Computed values

compound & space group & theory & resistivity times mean free path along worst axis [×10⁻¹⁶ Ω m²] \\
\hline
Sc$_{3}$HfAl$_{8}$ & P3m1 & r²SCAN & 31.5 \\